Simulation summary

Calculations on the (100) surface of AgIn (P21/m) (6.5 Å film) with HISS yield a WF of 4.03 eV. With r2SCAN+rVV10, we obtain for an ultrathin sheet of Cl4 Ga1 O1 Ta1 (C2, #5) (2 layers) an average nearest-neighbor distance of 2.294 Å, a vertical distance between the top and bottom atoms of 9.219 Å and an average layer-to-layer distance of 5.790 Å.